Calculated properties

At the r2SCAN+rVV10 with HSE06 band edges level, tetragonal HfO2(001) on top of cubic C(100) shows a valence band lineup (HfO2 measured from C) of -3.77 eV and a conduction band lineup (HfO2 measured from C) of -2.77 eV. In the lab, the interface of C with HfO2 shows a valence band offset of 2.6 eV (C's edge is the higher, 120 C ALD film on H-terminated diamond) and a conduction band offset of 2.7 eV (in size, 120 C ALD film on H-terminated diamond).

At the r2SCAN+rVV10 with HSE06 band edges level, 1L-WTeSe/1L-MoTeSe (remark: this method failed a lab check: barrier for holes) shows a valence band lineup (MoTeSe measured from WTeSe) of -0.338 eV.

At the r2SCAN+rVV10 with HSE06 band edges level, a film of TiIr3(100) on RuS2(100) (remark: this method failed a lab check: a barrier's change between two metals on one substrate) shows a ΦBn of 0.40 eV and a ΦBp of 1.35 eV.

According to r2SCAN+rVV10, cubic ZnS(110) on top of CuAlS2(110), coincidence cell 3 (remark: this method missed its lab check) has a valence band lineup (ZnS measured from CuAlS2) of -1.05 eV and a conduction band lineup (ZnS measured from CuAlS2) of -0.59 eV.

According to r2SCAN with HSE06 band edges, AlP(110) with a ScB2 overlayer (remark: this method failed its lab check) has a ΦBn of 0.66 eV and a ΦBp of 1.60 eV.

At the HSE06 hybrid DFT level, CuAlTe2(110) on top of GaSb(110) (remark: this method missed its lab check) shows a conduction band lineup (CuAlTe2 measured from GaSb) of 0.86 eV.

At the r2SCAN with HSE06 band edges level, MoSi2 on Si(111), with segregated Ba (remark: this method failed its lab check) shows a ΦBn of 0.36 eV and a ΦBp of 0.76 eV.

According to r2SCAN+rVV10, PdCu3(111) deposited on CaCd2Sb2(0001) (remark: this method failed a lab check: work of separation) has a separation work of 1.71 J m-2.

According to r2SCAN with HSE06 band edges, SiGe(110) with a Sc overlayer has a ΦBn of 0.46 eV and a ΦBp of 0.58 eV.

According to r2SCAN+rVV10, PdCu3(100) deposited on Ni2Si(100) has a separation work of 3.71 J m-2, a minimum interfacial distance of 2.39 angstrom and a contact potential of 0.16 eV.

According to r2SCAN+rVV10 with HSE06 band edges, AlGa3N4(010) [wurtzite (11-20)] on top of YTaO4(001) has a valence band lineup (AlGa3N4 measured from YTaO4) of 1.36 eV and a conduction band lineup (AlGa3N4 measured from YTaO4) of -0.54 eV.

At the r2SCAN meta-GGA level, diamond(001) with a ReO3 overlayer shows an interfacial energy σ of 1.69 J m-2.

According to r2SCAN meta-GGA, GaN(000-1) with a NbRh overlayer has an interfacial energy σ of 0.80 J m-2.

At the r2SCAN with hybrid band edges level, amorphous Be0.7Hf0.3O1.3 on GaN (remark: a learned potential made the glass) shows a valence band offset (barrier for holes from GaN into Be0.7Hf0.3O1.3) of 1.509 eV.

At the r2SCAN meta-GGA level, N in place of C at the interface of Ti(0001) on 4H-SiC(0001) (3.05×10¹⁴ per cm²) (remark: the reference site may not be converged; an idealized interface; this method failed its lab check on Si and Ge) shows an E_interface − E_bulk(4H-SiC) of the dopant of -0.95 eV.

At the r2SCAN+rVV10 with HSE06 band edges level, Pm-3m HoHg(111) on P42/nmc HgI2(001) (remark: this method failed a lab check: a barrier's change between two metals on one substrate; 4f levels left out) shows a ΦBn of 0.21 eV and a ΦBp of 1.55 eV.